DFT (r2SCAN) run on AlMg2Si2 [Immm], under uniaxial strain of +1.6% in the [010] direction finished: maximum first-shell bond length around aluminum = 2.567 Å, mean lateral strain ε_lat = -0.329 %
DFT-PBEsol run on Fe5Al6 [Immm], +1% biaxial strain in the (010) plane finished: maximum first-shell bond length around aluminum = 3.111 Å, ε⊥ (normal to the (010) plane) = -1.099 %
hybrid DFT (HSE06) run on Al2Rb2Se3S [P1] finished: maximum first-shell bond length around aluminum = 2.397 Å
hybrid DFT (HSE06) run on post-perovskite Al2O3, at 6 GPa finished: maximum first-shell bond length around aluminum = 2.022 Å, volumetric strain = -2.631 %
hybrid DFT (HSE06) run on Al2SSe2 [Cc], under uniaxial strain of -0.5% in the [001] direction finished: maximum first-shell bond length around aluminum = 2.435 Å, mean lateral strain ε_lat = 0.121 %
DFT (r2SCAN) run on Ca2Au2Ga3Al [Cm], +1.2% uniaxial strain along [100] finished: maximum first-shell bond length around aluminum = 2.834 Å, mean lateral strain ε_lat = -0.228 %
DFT-PBEsol run on Al3GaMn [Imma] finished: maximum first-shell bond length around aluminum = 3.107 Å
DFT (r2SCAN) run on GaAl2Cr6B6 [C2/m], (100) in-plane biaxial strain of +1% finished: maximum first-shell bond length around aluminum = 2.272 Å, ε⊥ (normal to the (100) plane) = -0.416 %